freestanding (011)-oriented ZrO2 thin film 8 cation layers thick, cut from the ferroelectric orthorhombic Pca2_1 phase, polar direction [001], 1×2 periodicity, adsorbed F⁻ (positive face) and F substituting for lattice O (negative face), each at 3 per 76 Å² cell | r2SCAN+rVV10 (remark: not checked against measurements; the bare film is only metastable; it may have no barrier to the lower form; only metastable) | change in ionisation energy from the bare film (from the bulk band edge, mean of both faces): 1.06 eV